r²SCAN+U+rVV10 predicts that MoBr3 (molybdenum tribromide) (P63/mcm, #193) has a dNN(Mo–Br) of 2.62 Å.

DFT (r2SCAN) gives Ti2La5O12 (C2/m, #12) a dNN(Ti–O) of 1.93 Å and a dNN(La–O) of 2.43 Å.

DFT (r2SCAN) gives TaCu2LaBa2O8 (P4/mmm, #123) a dNN(Ta–O) of 1.96 Å, a dNN(Cu–O) of 1.99 Å, a dNN(La–O) of 2.53 Å and a dNN(Ba–O) of 2.83 Å.

DFT (r2SCAN) predicts that CaCrO4 (calcium chromate) (I41/amd, #141) has a dNN(Cr–O) of 1.64 Å and a dNN(Ca–O) of 2.38 Å.

r²SCAN+rVV10 gives Y2(CO3)2(C2O4)·2H2O (Cmcm, #63) a dNN(H–O) of 0.98 Å, a dNN(C–O) of 1.25 Å and a dNN(Y–O) of 2.33 Å.

DFT (r2SCAN) gives Nb2O3 (niobium(III) oxide) (R-3, #148) a dNN(Nb–O) of 1.91 Å.